Simulation summary

r2SCAN+rVV10 run on one Cr atom on free-standing monolayer 1T-ZrS2 with one S vacancy in the upper face, at the transition state for passing through (remark: the spin state depends on the k-mesh) finished: site-projected moment of Cr (Hirshfeld scheme) = 3.64 Bohr magnetons, total magnetization = 2 Bohr magnetons